optB88-vdW//rev-vdW-DF2 run on Al(N(CH3)2)Cp adsorbed on Al/Co-terminated CoAl(110) (remark: the same calculation in rev-vdW-DF2 missed its lab check) finished: formation energy taking Al(s), CH4(g), NH3(g) and H2(g) as the reference states = 4.59 eV